Computed values

Within transition-state theory on r2SCAN+rVV10 (no better than guessing on published processes), the initial uptake of dimethylbis(methylcyclopentadienyl)hafnium with no inhibitor on a-Si3N4 (4.3 NH2/nm², 4.3 NH/nm²) vs. a-SiO2 (4.1 OH/nm²) (gas-phase precursor at a pressure of 10 Pa) (remark: this method missed its lab check on sticking probabilities; first steps on ideal surfaces, not a film's selectivity; one patch of a glass that a learned potential made; the slab has a lower form; this approach missed its lab check on selectivity) is found to have a decadic logarithm of the uptake rate ratio r(Si3N4)/r(SiO2) at 150 °C of -8.4, a decadic logarithm of the uptake rate ratio r(Si3N4)/r(SiO2) at 250 °C of -7.0 and a decadic logarithm of the uptake rate ratio r(Si3N4)/r(SiO2) at 350 °C of -6.1.